[B1WC] Mg4Te5O3 in R3 (remark: doubtful: it includes the strain energy of another functional's geometry): mixing energy relative to MgO2 and MgTe2 in the Pa-3 structure = 86.70 meV atom⁻¹